Calculated properties

* (102)-oriented Be3HgTe4 surface (I-42m): r2SCAN surface energy 0.31 J/m^2
* SnGa5KP6 (R3m): HSE06 atomic volume 22.3 Å³ per atom